Crystal, Symmetry, experiment, Theory, Density [g/cm³], Energy above competing phases [meV/atom], Cohesive energy [eV/atom]
Na2In2GeS6, No. 43, "Na2In2GeS6 (monoclinic, Cc): density 3.255 g/cm³ (from X-ray cell)", r²SCAN+rVV10, 3.27, 27, 3.63